First-principles data

Formula  System  Method  Remark  Hafnium 4f7/2 core-electron binding energy shift (ΔCEBE) from the same level in the substrate [eV]  Hf 4f7/2 initial-state shift vs. the substrate line [eV]  Hf 4f7/2 core-level shift from the substrate line (final-state part only) [eV]
clean m-HfO<sub>2</sub>(001)  surface Hf atom (bonded to 4 O, and to O of the adsorbate; 0.8 Å below the adsorbate-free surface's top heavy atom) beside reacted iPrOH (split into C3H7O (on Hf) and H (on O)), coverage 0.95 per nm²  r2SCAN ΔSCF on r2SCAN+rVV10 geometries  its lab check passed, but had no case like this; the surface is metastable, as it has a lower form; other products may be lower; less sure for a transition metal in a compound  -0.36  -0.60  0.24